{"compound": "GaCuPdHf", "space_group": "F4̄3m", "system": "substitutional Zr impurity at the Hf site (Zr_Hf), 1 in 8", "method": "rev-vdW-DF2", "remark": "doubtful: it includes the strain energy of another functional's geometry", "substitutional energy [eV]": 0.0}
{"compound": "PtLuAs", "space_group": "P6₃/mmc", "system": "substitutional Al impurity at the Pt site (Al_Pt), 1 in 12", "method": "MACE-MPA-0 (machine-learned potential)", "substitutional energy [eV]": 0.7}
{"compound": "wurtzite-stannite CZGS", "space_group": "Pmn2₁", "system": "substitutional Si impurity at the S site (Si_S) (site 1 of 3), 1 in 16", "method": "DFT-HSE06", "remark": "doubtful: it includes the strain energy of another functional's geometry", "substitutional energy [eV]": 2.9}
{"compound": "Pd₄ScAs₂", "space_group": "P4₂/mnm", "system": "substitutional P impurity at the As site (P_As), 1 in 8", "method": "r²SCAN-L", "remark": "doubtful: it includes the strain energy of another functional's geometry", "substitutional energy [eV]": -0.7}
{"compound": "V₂Mo₂STe₇", "space_group": "P3m1", "system": "substitutional Ta impurity at the vanadium site (Ta_V) (6-fold site), 1 in 6", "method": "SevenNet-l3i5 (machine-learned potential)", "remark": "doubtful: it includes the strain energy of another functional's geometry", "substitutional energy [eV]": 0.1}
{"compound": "InGaSe3", "space_group": "P21/m", "system": "Mg substituting for In, 1 in 8", "method": "SevenNet-0 (machine-learned potential)", "remark": "doubtful: it includes the strain energy of another functional's geometry", "substitutional energy [eV]": -0.9}
{"compound": "GaZnBa", "space_group": "P6₃/mmc", "system": "substitutional Cs impurity at the Ba site (Cs_Ba), 1 in 8", "method": "DFT-HSE06", "substitutional energy [eV]": 1.8}
{"compound": "W₂Ta₂SSe₇", "space_group": "P3m1", "system": "substitutional Bi impurity at the Se site (Bi_Se) (site 3 of 7), 1 in 21", "method": "PET-MAD-S 1.6 (machine-learned potential)", "remark": "doubtful: it includes the strain energy of another functional's geometry", "substitutional energy [eV]": 1.9}
{"compound": "BiAu₂Sr₂", "space_group": "P4/mbm", "system": "substitutional Pt impurity at the Au site (Pt_Au), 1 in 12", "method": "DFT-r2SCAN", "substitutional energy [eV]": 0.0}
{"compound": "tetragonal AIS", "system": "substitutional W impurity at the In site (W_In), 1 in 8", "method": "DFT-r2SCAN", "substitutional energy [eV]": 2.7}
{"compound": "TiAl3-type Pd₃Ta", "system": "substitutional Au impurity at the Pd site (Au_Pd) (site 2 of 2), 1 in 27", "method": "PET-OMat-S (machine-learned potential)", "substitutional energy [eV]": 0.5}
{"compound": "Bi₂Sn₂KRb", "space_group": "P3m1", "system": "substitutional Sb impurity at the Bi site (Sb_Bi) (site 2 of 2), 1 in 8", "method": "DFT-HSE06", "substitutional energy [eV]": -0.2}